Crystal & Space group & Theory & Near-Fermi-level density of states (DOS, window half-width ≈ 0.2 eV) [states/eV per atom] & Average Fermi velocity [10⁵ m/s] & Direction-averaged ω$_{p}$ [eV] & Bulk resistivity × MFP, directional mean [10⁻¹⁶ Ω m²] \\
\hline
TaVMoRh & F$\bar{4}$3m, No. 216 & DFT (r2SCAN) & 1.114 & 2.703 & 4.309 & 8.913 \\